When HCl on an otherwise clean Cu(111) surface (molecularly adsorbed at 1.14 per nm²) is calculated with vdW-DF2 (remark: the same calculation in r2SCAN+rVV10 missed its lab check), the energy of adsorption, negative when adsorption is favorable is -0.16 eV.
When AlMe3 adsorbed on β-Si3N4(10-10) with 4.5 NH2 and 4.5 NH per nm² (molecularly adsorbed at 0.76 per nm²) is calculated with CCSD(T)-corrected RPA+rSE//r²SCAN+rVV10 (remark: not checked against measurements; counts from the monomer, though the vapour can be largely dimers), the energy of adsorption, negative when adsorption is favorable is -1.52 eV.
We ran HSE06-D3//r²SCAN+rVV10 on O2 adsorbed on OH-terminated amorphous Al2O3 (7.2 OH nm⁻²) (molecularly adsorbed at 0.90 per nm²) (remark: not checked against measurements; one small patch, and a learned potential made the glass; the surface is metastable, as it has a lower form) and found that its energy of adsorption, negative when adsorption is favorable is -0.12 eV.
We ran r²SCAN+rVV10 on HexSH adsorbed on α-cristobalite SiO2(101) with 4.9 single silanols per nm² (coverage 0.61 per nm², intact) (remark: this method missed its lab check) and found that its energy of adsorption, negative when adsorption is favorable is -0.82 eV.
When H2O/Cl-covered GaN(0001), 3 Cl per 4 top Ga (molecularly adsorbed at 0.95 per nm²) is calculated with RPBE-D3//r²SCAN+rVV10 (remark: not checked against measurements; distant slab atoms move, so it may depend on the cell's size; the slab has an unscreened polarization field), the energy of adsorption, negative when adsorption is favorable is -0.69 eV.
When CF2 on θ = 0.5 ML O (threefold hollows, 2×1) on W(110) (molecularly adsorbed at 0.88 per nm²) is calculated with r²SCAN+rVV10 (remark: not checked against measurements; at best metastable, as a reacted form is lower in r2SCAN+rVV10), the energy of adsorption, negative when adsorption is favorable is -2.47 eV.
When TiBr4 adsorbed on a bare TiN(100) slab (molecularly adsorbed at 0.86 per nm²) is calculated with rev-vdW-DF2 (remark: the same calculation in r2SCAN+rVV10 missed its lab check), the energy of adsorption, negative when adsorption is favorable is -3.79 eV.
When COS adsorbate on a hydroxylated monoclinic HfO2(-111) surface with terminal and bridging OH coverages of 2.3 and 2.3 per nm², respectively (molecularly adsorbed at 0.76 per nm²) is calculated with r²SCAN+rVV10 (remark: not checked against measurements; at best metastable, as a reacted form is lower in r2SCAN+rVV10), the energy of adsorption, negative when adsorption is favorable is -0.77 eV.
When Cl(ads) on bare Re(0001), atomic adsorption (θ = 0.95 nm⁻²) is calculated with vdW-DF2 (remark: the same calculation in r2SCAN+rVV10 missed its lab check), the energy of adsorption, negative when adsorption is favorable is -3.29 eV and the E_ads (vs. ½ Cl2) is -2.16 eV.
When SiO adsorbed on Si-terminated IrSi(011) (axes b < a < c) is calculated with RPBE//rev-vdW-DF2 (remark: the same calculation in rev-vdW-DF2 missed its lab check), the E_ad (negative = bound) is -2.66 eV and the formation energy (gas-phase references: H2O, SiH4, H2) is -1.30 eV.
We ran r²SCAN+rVV10 on SiH3 on an initially clean (010) face of NiSi, orthorhombic Pnma cell, shortest axis b (molecularly adsorbed at 0.89 per nm²) (remark: not checked against measurements; the thin slab distorts; the surface is metastable, as it has a lower form; at best metastable, as a reacted form is lower in r2SCAN+rVV10) and found that its energy of adsorption, negative when adsorption is favorable is -2.74 eV.
We ran r²SCAN+rVV10//rev-vdW-DF2 on MoO2I2 on Mo(321) (remark: the same calculation in rev-vdW-DF2 missed its lab check) and found that its E_ad (negative = bound) is -7.81 eV and its E_form using solid Mo and HI, H2O and H2 gases as references is -8.22 eV.
We ran rev-vdW-DF2 on Ru(CH3)Cp(CO)2 adsorbed on Ru(0001) (remark: this method missed its lab check) and found that its E_ad (negative = bound) is -2.83 eV and its E_form using solid Ru and CH4, H2O and H2 gases as references is 7.72 eV.
When SiBr4 adsorbed on Si-terminated ZrSi2(021) (axes c < a < b) is calculated with rev-vdW-DF2 (remark: this method missed its lab check), the E_ad (negative = bound) is -0.49 eV and the formation energy (gas-phase references: HBr, SiH4, H2) is -3.49 eV.
We ran RPBE-D3//r²SCAN+rVV10 on MoF6 on Si0.5Ge0.5(100)-(2×1):Cl, one Cl on every dimer atom (molecularly adsorbed at 0.82 per nm²) (remark: not checked against measurements; the gap nearly closes, so it's sensitive to the cell and method; one random arrangement of the alloy) and found that its energy of adsorption, negative when adsorption is favorable is -0.20 eV.
When Zr(NEtMe)4 adsorbed on bare bixbyite Y2O3(111) (molecularly adsorbed at 0.52 per nm²) is calculated with HSE06-D3//r²SCAN+rVV10 (remark: not checked against measurements), the energy of adsorption, negative when adsorption is favorable is -3.72 eV.